r2SCAN+rVV10 run on pristine RuAl(110), surface Ru atom (bonded to 6 Al and 4 Ru, and to Cl of the adsorbate; 0.2 Å above the adsorbate-free surface's top heavy atom; one of 4 alike) beside intact adsorbed TaCl5, surface coverage 1.00 nm⁻² (remark: at best metastable, as a reacted form is lower) finished: shortest Ru-Al bond distance = 2.55 Å, longest Ru–Al bond length = 2.69 Å, minimum Ru–Ru bond length = 2.99 Å, largest bond length d(Ru–Ru) = 3.12 Å, Ru–Cl bond length to the adsorbate = 2.40 Å